reaction Rh(EtCp)(cod)* → Rh(EtCp)* + cod* on Rh(111) precovered with 5.7 NH per nm², 1.57 nm² cell, cod: 1,5-cyclooctadiene
functional: RPBE//rev-vdW-DF2
remark: the barrier may be too high, as the path starts above the reactants' lowest state; DFT didn't follow the whole path; it binds differently on the clean surface; the clean surface's value is doubtful
energy of the transition state less that on the clean surface, both relative to the gas: 1.38 eV

dangling bond on Si bonded to two C and one O, near the interface between SiO₂ and the underlying 3C-SiC(001), 0.8 Å into the 3C-SiC from interface 1, total charge 0, reaction: Si• + H2 → Si-H + H
functional: r2SCAN+rVV10 + transition-state theory with a kT/h prefactor
remark: one path at one site in one model; the reactants have a lower arrangement; the same calculation in HSE06 missed its lab check
log10 of the zero-point-corrected forward rate per second (at 125 °C): 5.7
log10 of the zero-point-corrected forward rate per second (at 400 °C): 8.9

extra C atom at an interstitial site near the amorphous HfO₂/amorphous InGaZn₄O₇ interface, 1.1 Å into the amorphous InGaZn4O7 from interface 2, bonded to 3 O at charge +4, bonded to 1 In + 2 O at charge 0
functional: HSE
remark: one site in one model; shallow levels aren't counted; its depth differs with its charge
stable charge across the gap of amorphous InGaZn4O7: 4 e

cubic NbC (Fm3̄m, No. 225), silver interstitial migration
functional: r²SCAN
Bader charge of Ag (in the lowest state): -0.58 e
magnetic moment of Ag (in the lowest state): 0 μB
relaxation volume (in the lowest state): 21.4 Å³
shortest Ag-C distance (in the lowest state): 2.19 Å
shortest Ag-Nb distance (in the lowest state): 2.49 Å

In-Ga-Zn oxide (amorphous, 2:1:3 metal atomic ratio), O atom (bonded to 3 In and 1 Zn at 1.99 to 2.37 Å), non-defective cell, melt-quench realization 3
functional: HSE06 on r2SCAN geometries
remark: such values missed their lab check; a learned potential made the glass
quadrupole coupling C_Q of ¹⁷O: 2.29 MHz

H_i in amorphous SnO₂, 156-atom model no. 4
functional: r²SCAN
remark: a learned potential made the glass; the activation energy is too high, to judge by measurements on In-Ga-Zn oxides
long-range migration barrier from the deepest site (charge +1): 1.27 eV

indium gallium oxide (amorphous, 1 In per 5 Ga), Ga atom (bonded to 5 O at 1.82 to 2.17 Å), non-defective cell, melt-quench realization 7
functional: r²SCAN
remark: such values missed their lab check; a learned potential made the glass
quadrupole coupling C_Q of ⁷¹Ga: 12.6 MHz
field-gradient asymmetry η: 0.41

gallium zinc oxide (amorphous, 1 Ga per 1 Zn), O atom (neighbours Ga at 1.83 Å (which has 4 O), Ga at 1.93 Å (4 O), Ga at 1.97 Å (4 O); 2.11 Å from the defect) at an O vacancy (charge +2; the missing O was bonded to 2 Ga and 1 Zn; nearest metals Ga at 1.8 Å, Zn at 2.5 Å, Ga at 2.6 Å, Ga at 2.7 Å and Ga at 3.4 Å)
functional: LAK with a full core hole on r2SCAN geometries
remark: such values missed their lab check; a learned potential made the glass; includes a lasting rearrangement of the glass
shift of the onset of the O K-edge absorption (relative to the same atom without the defect): 0.48 eV
shift of the centroid of the O K-edge absorption (relative to the same atom without the defect): -0.01 eV

outward diffusion of C at the Si/Ti-terminated C54-TiSi2(131) surface, axes a < b < c, 1.4 C atoms/nm², from its most stable site 2.15 to 4.3 Å deep to that up to 2.15 Å deep
functional: BEEF-vdW + harmonic transition-state theory on rescaled rev-vdW-DF2 geometries and vibrations
remark: not checked against measurements
log10 of the rate constant in s⁻¹ (200 °C): 6.8
log10 of the rate constant in s⁻¹ (300 °C): 7.9
log10 of the rate constant in s⁻¹ (400 °C): 8.7

gaseous YPhCl2, name: dichloro(phenyl)yttrium
functional: ωB97X-D3(BJ)
Hirshfeld charge on the Y atom: 0.79 e
Hirshfeld charge on the phenyl ligand: -0.16 e
Hirshfeld charge on each Cl atom: -0.32 e

indium zinc oxide (amorphous, 2 In per 1 Zn), O vacancy with one H 2.7 Å away (charge 0; as H on metal; the missing O was bonded to 3 In; the metals nearest to the vacant site are In at 1.7 Å, Zn at 2.4 Å, In at 2.5 Å, Zn at 2.5 Å and Zn at 3.2 Å)
functional: r²SCAN
remark: not checked against measurements; a learned potential made the glass; the structure isn't a minimum in HSE06; it may ionize in a larger cell; this form is never the stable one in HSE06
standard deviation of the whole ESR pattern from In, Ga and H hyperfine splittings: 346.0 mT
standard deviation of the whole ESR pattern from In, Ga and H hyperfine splittings (without the nucleus that adds most): 16.2 mT
participation ratio of the spin (as a share of a cell of about 170 atoms): 0.040

In-Ga-Zn oxide (amorphous, 1:3:6 metal atomic ratio), Zn atom (bonded to 4 O; to 5 O without the defect; 2.54 Å from the defect) at an O vacancy (charge 0; the missing O was bonded to 1 Ga and 3 Zn; nearest metals Ga at 1.4 Å, Zn at 1.7 Å, Zn at 1.8 Å, Zn at 2.5 Å and Zn at 3.5 Å)
functional: HSE06 on r2SCAN geometries
remark: such values missed their lab check; a learned potential made the glass
quadrupole coupling C_Q of ⁶⁷Zn: 14.2 MHz

an O vacancy with added H near the interface of monoclinic HfO2(001) on amorphous SiO2, 0.7 Å into the monoclinic HfO2 from interface 1
functional: TASK
remark: one site in one model; a metastable level in HSE06; the passivant doesn't stay bonded at the defect; a nearby site is lower; a lower state of another sort isn't counted; includes a wider rearrangement of the stack; its depth differs with its charge; the same calculation in HSE06 missed its lab check
transition level above valence band of monoclinic HfO2 (+3/+2): 5.10 eV

In-Ga-Zn oxide (amorphous, 2:3:1 metal atomic ratio), Ga atom (bonded to 4 O; 3.79 Å from the defect) at interstitial H (charge -1; as H on metal; nearest metals Ga at 1.6 Å, In at 2.0 Å, Zn at 3.0 Å, Ga at 3.1 Å and In at 3.5 Å)
functional: HSE06 on r2SCAN geometries
remark: such values missed their lab check; a learned potential made the glass; usually not the lowest form at this charge; includes a lasting rearrangement of the glass
quadrupole coupling C_Q of ⁷¹Ga: -14.5 MHz

(111) surface of platinum with 25% of its fcc hollows occupied by oxygen in a 2×2 superstructure, C atom (in C9H15Pt; bonded to 3 H and Pt; 5.1 Å above the adsorbate-free surface's top heavy atom) of the adsorbed product of the step Pt(MeCp)Me3 → C9H15Pt* + H* (Pt(MeCp)Me3 dissociates at a C-H bond of the ring's methyl), areal coverage of 0.94 per square nanometer
functional: RPBE ΔSCF on r2SCAN+rVV10 geometries
remark: its lab check passed, but had no case like this; the program warned about the relaxation's electronic state; the product may have lower forms; a charge-transfer final state, so the main line may lie higher
core-level C 1s binding energy (from the Fermi level, calibrated to one measured line): 283.87 eV

amorphous InGaZnO₄ with a surface OH density of 6.9 nm⁻², band of the Hf-O stretch of O bonded to Hf and In (mixed with the In-O stretch of O bonded to Hf and In; one mode per cell) at the reacting site after the step O-H* + O-HfCl3* → (O)2HfCl2* + HCl (earlier: HfCl4 binds at O-H and loses Cl as HCl), 1.2 nm² per periodic cell
functional: rev-vdW-DF2
remark: not checked against measurements; one small patch, and a learned potential made the glass; the product may have lower forms
infrared intensity (per cell, field normal to the surface): 120 km/mol